Computed values

Calculations on S on N's site in beta-Si3N4 in P63/m (charge -3, C1 but nearly Cs symmetry) with HSE06 at r2SCAN's lattice yield a mean distance from S to 2 Si neighbours (for the defect's S) of 2.241 Å.